DFT-r2SCAN gives ScLiC₂ in Immm an atomic volume of 11 A^3/atom.